Calculated properties

Within r2SCAN+rVV10, an amorphous solid of 63.4% SiO2, 36.6% SrO by moles (remark: a learned potential made the glass; this method failed its lab check; its conductivities tend to be low) is found to have a κAF(600 K) of 0.719 W/(m K).
amorphous In0.41Sn0.32Zn0.27O1.525 was studied in r2SCAN+rVV10 (remark: a learned potential made the glass; this method failed its lab check; its conductivities tend to be low), where its κAF(100 K) equals 0.441 W/(m K), its κAF(150 K) equals 0.580 W/(m K), its κAF(200 K) equals 0.676 W/(m K), its κAF(250 K) equals 0.743 W/(m K), its κAF(400 K) equals 0.845 W/(m K) and its κAF(500 K) equals 0.875 W/(m K).
Within r2SCAN+rVV10, amorphous HfO2-Al2O3-TiO2 (molar ratio 58.6:14.9:26.4) (remark: a learned potential made the glass) is found to have a specific heat capacity in the harmonic approximation at 500 K of 0.448 J g⁻¹ K⁻¹ and a specific heat capacity in the harmonic approximation at 600 K of 0.466 J g⁻¹ K⁻¹.
Within r2SCAN+rVV10, amorphous Si61Bi39 oxide (remark: a learned potential made the glass) is found to have a mean Born effective charge (BEC) on bismuth atoms of 3.61 e, a mean Born effective charge (BEC) on oxygen atoms of -1.92 e and a mean Born effective charge (BEC) on silicon atoms of 3.39 e.
Within r2SCAN+rVV10, amorphous In2O3-Al2O3-ZnO-SnO2 (molar ratio 42.1:16.7:25.4:15.9) (remark: a learned potential made the glass) is found to have a density of 6.04 g/cm³.
amorphous Zr0.64Y0.36O0.73N0.73 was studied in r2SCAN+rVV10 (remark: a learned potential made the glass), where its specific heat capacity in the harmonic approximation at 100 K equals 0.174 J g⁻¹ K⁻¹, its specific heat capacity in the harmonic approximation at 150 K equals 0.267 J g⁻¹ K⁻¹, its specific heat capacity in the harmonic approximation at 200 K equals 0.337 J g⁻¹ K⁻¹, its specific heat capacity in the harmonic approximation at 250 K equals 0.387 J g⁻¹ K⁻¹, its specific heat capacity in the harmonic approximation at room temperature equals 0.423 J g⁻¹ K⁻¹ and its specific heat capacity in the harmonic approximation at 400 K equals 0.468 J g⁻¹ K⁻¹.
amorphous N41Si59 (2.867 g/cm3) was studied in r2SCAN+rVV10 (remark: a learned potential made the glass; this method failed its lab check; its conductivities tend to be low), where its κAF(600 K) equals 1.23 W/(m K).
amorphous Al2O3-BaO-HfO2 (molar ratio 29.9:49.4:20.8) was studied in r2SCAN+rVV10 (remark: a learned potential made the glass; this method failed its lab check; its conductivities tend to be low), where its κAF(100 K) equals 0.310 W/(m K), its κAF(150 K) equals 0.412 W/(m K), its κAF(200 K) equals 0.483 W/(m K), its κAF(250 K) equals 0.533 W/(m K), its κAF(400 K) equals 0.616 W/(m K) and its κAF(500 K) equals 0.642 W/(m K).